Calculated properties

r²SCAN gives tetragonal CaAg2InS4 (I-42m) a formation energy from the elements of -0.86 eV atom⁻¹. r²SCAN gives orthorhombic YCoB4 (Pbam) a formation energy from the elements of -0.60 eV atom⁻¹. r²SCAN gives trigonal Pb3Zn3WO6(PO4)2 (P321) a modulus of elasticity in shear of 31.5 GPa, a Young modulus of 84.1 GPa, a Poisson's ratio of 0.33, a mass per unit volume of 6.76 g/cm3, a hydrostatic bulk modulus of 84.2 GPa and an elastic anisotropy index Aᵁ of 0.03. r²SCAN predicts that orthorhombic Fe6RhPd (Cmmm) has a mean atomic volume of 12.8 Å³/atom. r²SCAN gives tetragonal Ca2MgAg2 (P4/mbm) an average QTAIM atomic volume of Ca of 15.6 Å3, an average QTAIM atomic volume of Mg of 19.8 Å3 and an average QTAIM atomic volume of Ag of 39.0 Å3. r²SCAN predicts that cubic Ba2ZrSnO6 (Fm-3m) has a main component Vzz of the EFG tensor at Ba of 0.00 ×10²¹ V/m², a main component Vzz of the EFG tensor at Zr of 0.00 ×10²¹ V/m², a main component Vzz of the EFG tensor at Sn of 0.00 ×10²¹ V/m², a main component Vzz of the EFG tensor at O of 4.83 ×10²¹ V/m², an EFG asymmetry parameter η at the O site of 0.00 and a magnitude of the O quadrupole coupling constant of 2.99 MHz. r2SCAN + SOC predicts that K3Ag3P2 (R-3m) has a spin-splitting energy ΔE (VB) of 0.00 meV, an α (VB spin splitting) of 0.00 eV Å, a magnitude of the conduction-band spin splitting of 0.00 meV and a spin-splitting strength α in the conduction band of 0.00 eV Å. r2SCAN+rVV10 shifted to the HSE06 gap gives triclinic C10H6Te2 (P-1) a long-wavelength refractive index of 2.22, a high-frequency dielectric constant of 4.92, a refractive index at 589 nm of 2.42, a birefringence in the long-wavelength limit of 0.734, a birefringence Δn at 589 nm of 0.983 and a direct absorption edge (α = 1 μm⁻¹) of 2.77 eV. r2SCAN+rVV10 predicts that monoclinic Ba6TeSe2S3 (C2/m) has a modulus of elasticity in shear of 23.8 GPa, a Young modulus of 59.9 GPa, a Poisson's ratio of 0.26, a mass per unit volume of 4.71 g/cm3, a hydrostatic bulk modulus of 41.5 GPa and an elastic anisotropy index Aᵁ of 1.1. r2SCAN+U predicts that monoclinic SrLaNiRuO6 (Pc) has an elastic constant C11 of 256 GPa, an elastic constant C12 of 121 GPa, an elastic constant C13 of 130 GPa, an elastic constant C22 of 225 GPa, an elastic constant C23 of 103 GPa and an elastic constant C33 of 265 GPa. r²SCAN gives AcRu2B2 (Fddd) an interband imaginary permittivity ε″ at 0.5 eV of 40, an interband imaginary permittivity ε″ at 0.75 eV of 33, an interband imaginary permittivity ε″ at 1 eV of 27, an interband imaginary permittivity ε″ at 1.25 eV of 21, an interband imaginary permittivity ε″ at 1.5 eV of 17 and an interband imaginary permittivity ε″ at 2 eV of 18. r²SCAN gives Tl2CaF8 (C2/m) a formation energy from the elements of -2.59 eV atom⁻¹. r²SCAN predicts that Mn2RuRh9 (P4/mmm) has an average QTAIM atomic volume of Mn of 9.9 Å3, an average QTAIM atomic volume of Ru of 13.3 Å3 and an average QTAIM atomic volume of Rh of 14.6 Å3. r²SCAN predicts that Nb14MoIr (P4/mmm) has an unscreened Drude plasma frequency ħω_p of 6.84 eV, a lowest bare plasma energy over all polarisations of 6.76 eV, a lowest plasmon frequency of 11.39 eV, a −ε1/ε2 at 633 nm of 0.20, a solar-weighted absorptance of an optically thick sample of 31 % and a visible transmittance T_vis at a film thickness of 10 nm of 17 %. r²SCAN gives Sc3Cu2Ga (P-3m1) a Sc–Cu nearest-neighbor distance of 2.77 Å and a Sc–Ga nearest-neighbor distance of 2.84 Å. r²SCAN gives orthorhombic La5ScAg6 (Immm) a L* value of 76, an a* (CIELAB colour) of -2, a b* (CIELAB color) of 4 and a CIELAB chroma of 5. r²SCAN gives rhombohedral Li5Sn2 (R-3m) a Bader partial charge averaged over Li sites of 0.85 e and a Bader partial charge averaged over Sn sites of -2.13 e. r²SCAN predicts that hexagonal La2Pt3Sn (P63/mmc) has a n(Sn 5s) per atom summed over filled states of 1.4, a centroid of the occupied Sn 5s PDOS (EF = 0) of -7.70 eV, a n(Sn 5p) per atom summed over filled states of 2.8 and a centroid of the occupied Sn 5p PDOS (EF = 0) of -2.50 eV. r²SCAN predicts that BaAgAl2 (Cmcm) has an interband imaginary permittivity ε″ at 3 eV of 14 and an interband imaginary permittivity ε″ at 5 eV of 4.0. r²SCAN predicts that rhombohedral CaTiSb(PO4)3 (R3c) has a mean atomic volume of 13.6 Å³/atom. r²SCAN gives monoclinic Sc3CuSe (C2/m) a net magnetization of 0.00 μB/atom. r2SCAN+rVV10 shifted to the HSE06 gap predicts that orthorhombic Cs2AgBi (Cmcm) has a calculated absorption onset relative to the band gap of 0.39 eV, a direct absorption edge (α = 10 μm⁻¹) of 2.07 eV, a direct absorption coefficient at 589 nm of 15 per μm and a theoretical maximum power conversion efficiency of a 0.5 μm thick solar cell from direct absorption of 21.1 %. r²SCAN predicts that the 193Ir Mössbauer resonance in cubic Ni8IrS8 (Fm-3m) has an Ir isomer shift relative to Ir metal of -1.04 mm/s and a quadrupole splitting (QS) at the Ir site of 0.00 mm/s. r²SCAN predicts that tetragonal VNi6In (P4/mmm) has a mean atomic volume of 11.7 Å³/atom.